| formula | symmetry | system | method | result |
|---|---|---|---|---|
| LaGaOSeS | P21/m | - | HSE06 | volume 19.4 Å³/atom |
| trigonal Y3AsTe2 | P-3m1 | under biaxial strain of +0.75% in the (0001) plane | HISS+SOC | theoretical E_g 0.00 eV |
| Al2BP2As | I-4m2 | -2.4% biaxial strain in the (001) plane | PBEsol on HSE06 bands + spin-orbit coupling | direction-averaged μ_e at room temperature 444.7 cm²/Vs; 300 K electron mobility averaged within the strain plane 488.7 cm²/Vs; μ_n (300 K, normal to strain plane) 356.6 cm²/Vs; 300 K hole mobility μ_p, avg. over crystal directions 384.7 cm²/Vs; average μ_h in the strain plane at room temperature 400.8 cm²/Vs; mobility of holes along the normal to the strained plane at room temperature 352.3 cm²/Vs |
| orthorhombic TiW3 | Pmm2 | - | GAM | volume 16.2 Å³/atom |